crystal	case	method	remark	ΔZPE of activation from the adsorbed state [eV]	ZPE(TS) − ZPE(separated reactants) [eV]	ZPE correction to the adsorption energy before reaction [eV]	reaction ZPE change, ΔZPE_rxn (separated products minus separated reactants) [eV]
a-SiO$_{2}$ surface, F surface density 4.1 nm⁻²	ligand transfer F* + BBr3 → Br* + BFBr2, which hands Br to a top Si atom (originally bonded to 3 O and 1 F), 1.45 nm² cell	r2SCAN+rVV10	one patch of a glass that a learned potential made; the surface is metastable, as it has a lower form	-0.02	-0.01	0.01	0.00